## RuIrCu intermetallic, (101) slab, thickness ≈ 10 Å, Rh substituted for the outermost Cu
HSE06 results
density of states within about 0.2 eV of the Fermi energy: 0.698 states/eV per atom

## iron silicide (Fe<sub>5</sub>Si) (space group Cmmm)
PBEsol+DMFT results
largest local d moment surviving at long times in the paramagnet: 1.965 μB
largest instantaneous d-shell magnetic moment: 2.396 μB

## GaAlNAs (space group Pmn21), (110) surface, 12.6 Å film
OFR2 results
E<sub>vac</sub> − E<sub>VBM</sub>: 5.4 eV

## InCu3Au4Sn4 (space group C2/m), (100) surface, 19.9 Å film
rev-vdW-DF2 results
density of states within about 0.2 eV of the Fermi energy: 0.335 states/eV per atom